{"formula": "H diffusion along the coincident-site Mo(110)/Si3N4(0001) heterointerface (β-Si3N4)", "case": "near-coincidence 15:2 cell, rotated through 19.5°, Si3N4 layer under 3.6% and 1.5% in-plane strain", "xc": "PBEsol", "remark": "the same calculation in r2SCAN missed its lab check; an idealized interface", "interstitial H migration energy along [-111] [eV]": 1.11, "interstitial H migration energy along [1-12] [eV]": 0.83}